First-principles data

When an O atom (neighbours Zn at 1.88 Å (which has 3 O), Zn at 2.05 Å (5 O), In at 2.07 Å (4 O); H at 2.26 Å; 2.26 Å from the defect) at an O vacancy with one H 3.8 Å away (charge -1; as H on metal; the missing O was bonded to 1 Ga and 2 Zn; the metals nearest to the vacant site are In at 1.6 Å, In at 1.8 Å, Zn at 1.9 Å, Zn at 3.5 Å and In at 3.6 Å) in amorphous indium gallium zinc oxide with an atomic ratio of In:Ga:Zn = 5:1:3 is calculated with HSE06 ΔSCF on r²SCAN geometries (remark: not checked against measurements; a learned potential made the glass; it may ionize in a larger cell; metals trap two of the electrons, and in HSE06 such forms are almost never as stable as charge +1; without the cell's charged background, about 0.2 eV higher per unit of positive charge), the O 1s core-level binding energy shift relative to the O average in the defect-free film is -1.54 eV.
We ran r²SCAN on Si on As's site next to a vacancy of As in zinc-blende GaAs (space group F-43m) (net spin 1 μB at charge +1 and 0 μB at charge 0) (remark: one charge is never the lowest (negative U); one charge would lose its carrier to a band; from an extrapolated curve; such values missed their lab check) and found that its energy released on relaxing charge state +1 from the equilibrium geometry of charge state 0 to its own is 0.60 eV.
When HF attack on a SiH$_{2}$(GeH$_{3}$)-GeH$_{3}$ cluster representing SiGe with Si–Ge bond rupture in aqueous medium (associative path, 1 extra explicit water, 1 M etchant) is calculated with LC-ωPBE-D3(BJ)/SMD//B3LYP-D4 (remark: this method missed its lab check; the change with temperature is unreliable; ωB97M-V's barriers for Ge and SiGe are far above those from measured etch rates), the log10 k (Eyring, per bond, k in s⁻¹, 80 °C, 1 M etchant) is -10.9.
We ran r²SCAN on an O atom (bonded to 2 In and 2 Ga; to 2 In and 1 Ga without the defect; 2.93 Å from the defect) at an O vacancy holding two H (charge 0; as two H on metals; the missing O was bonded to 1 In, 1 Ga and 1 Zn; nearest metals Ga at 1.7 Å, Zn at 2.0 Å, In at 2.6 Å, Zn at 3.0 Å and In at 3.6 Å) in underdense amorphous InGaZnO$_{4}$ of density 5.24 g/cm³ (remark: not checked against measurements; a learned potential made the glass; includes a lasting rearrangement of the glass; with the core hole its sign may differ) and found that its initial-state chemical shift of the O 1s binding energy from its mean in the defect-free film is 0.48 eV and its defect-induced initial-state shift in the O 1s binding energy of the same atom is 0.56 eV.
We ran transition-state theory on HSE06-D3(BJ)//r²SCAN+rVV10 on the reaction NH2* + aniline → NHPh* + NH3 (surface group's replacement) on β-Si$_{3}$N$_{4}$(0001) with NH$_{2}$ at 6.0 × 10¹⁴ cm⁻² and NH at 6.0 × 10¹⁴ cm⁻² (cell area 1.50 nm²) (remark: not checked against measurements) and found that its log10(k/s⁻¹) from the adsorbed state at 100 °C is -17.2, its log10(k/s⁻¹) from the adsorbed state at 200 °C is -11.0, its log10(k/s⁻¹) from the adsorbed state at 300 °C is -6.9 and its log10(k/s⁻¹) from the adsorbed state at 400 °C is -4.0.
We ran r²SCAN+rVV10//rev-vdW-DF2 on CH$_{2}$CHCCH$_{2}$ on O/Rh(211) at an O precoverage of 5.6 atoms/nm² (supercell area of 1.07 nm²) (remark: the same calculation in rev-vdW-DF2 missed its lab check on clean surfaces; the layer rearranges into a higher form than its reference, and a lower one may exist; the search may have missed a lower arrangement of the layer; the slab's lower magnetic state isn't used) and found that its reaction energy of formation from gaseous CH$_{4}$ and gaseous H$_{2}$ is 3.80 eV and its ΔE$_{ads}$ relative to the clean surface (positive = weaker adsorption) is 0.62 eV.
We ran PBE0-D3(BJ)//ωB97X-D3(BJ) on the homogeneous gas-phase protolytic reaction between PtF$_{6}$ and N$_{2}$H$_{4}$ producing Pt(NH$_{2}$NH)F$_{5}$ and HF (remark: the same calculation in ωB97M-V missed its lab check on activation energies; strong spin-orbit coupling is left out) and found that its Δ‡H at 298 K (triplet PES, referenced to separated reactants) is -180.1 kJ mol⁻¹.
When SiCl on the Si-terminated (110) surface of Mo$_{3}$Si precovered with 14.8 F/nm² (supercell area of 1.35 nm²) is calculated with optB88-vdW//rev-vdW-DF2 (remark: the same calculation in rev-vdW-DF2 missed its lab check on clean surfaces; the surface itself rearranges; the layer rearranges into a higher form than its reference, and a lower one may exist; the layer has a lower arrangement that the search missed; may include a further rebuilding of the surface; the clean surface was searched harder than the layer), the ΔE$_{ads}$ relative to the clean surface (positive = weaker adsorption) is 0.68 eV.